## rock salt GaN with Sr on 4.17% of the cation sites and Si on 4.17% of the cation sites, stress-free, one quasi-random Ga44Sr2Si2N48 cell
r2SCAN+rVV10 results
effective coordination number around Ga: 5.7
mean bond length of gallium atoms: 2.105 Å
effective coordination number around Si: 5.9
mean bond length of silicon atoms: 1.957 Å
effective coordination number around Sr: 6.0
mean bond length of strontium atoms: 2.372 Å

## vacancy-compensated Ga-doped ZrO2 in the antipolar Pbca structure, 6.25% Ga on cation sites, 1.56% V_O on O sites, εxx = εyy = -1% referred to the polar phase's (111) plane, this phase's own lowest-energy orientation, one SQS realization, Zr30Ga2O63
r2SCAN+rVV10 results
effective coordination number around Ga: 5.5
mean bond length of gallium atoms: 2.012 Å
effective coordination number around Zr: 6.8
mean bond length of zirconium atoms: 2.139 Å
effective coordination number around O: 3.4
mean bond length of oxygen atoms: 2.129 Å